formula	space group	method	volume [Å³ per atom]
NaNi$_2$O$_4$	P2$_1$/m, monoclinic	r2SCAN	10.9